First-principles data

* manganese zinc nitride Mn7ZnN2 (P4/mmm, #123): r2SCAN magnetisation 1.11 T, spin polarisation at Fermi level -37 %
* SrZnPF (P4/nmm, #129): HSE06 computed band gap 1.71 eV